Simulation summary

formula	symmetry	method	4p orbital population per Rb atom (occupied states)	occupied Rb 4p band center relative to the valence band maximum [eV]	5s orbital population per In atom (occupied states)	occupied In 5s band center relative to the valence band maximum [eV]	5p orbital population per In atom (occupied states)	5p orbital population per I atom (occupied states)
RbInI2	R-3m, rhombohedral	r2SCAN+rVV10	6.0	-10.41	2.0	-2.43	0.9	5.5